DFT results

Compound; Symmetry; Case; Functional; Remark; Result
Al6P5As; Pmm2; -; PBEsol; doubtful; "average high-frequency dielectric constant 8.500; directionally averaged lattice thermal conductivity κ_L at 300 K 40.74 W m-1 K-1; isotropic average of the lattice thermal conductivity tensor at 300 K in the absence of isotopic disorder 40.74 W m-1 K-1; static refractive index n(0) averaged over directions 2.916"
Al3NPAs; P3m1; (11-20) plane strained biaxially by +1%; r²SCAN; -; min. optical phonon freq. at Γ (imag. as negative) 87.56 1/cm
LaPt2Al3; P6/mmm; -; PET-OMAD-S (machine-learned potential); without LO-TO splitting; highest phonon wavenumber at q = 0 (without LO–TO splitting) 401 1/cm
MgCdSn2P2As2; P1; -; PBEsol; -; min. optical phonon freq. at Γ (imag. as negative) 55.01 1/cm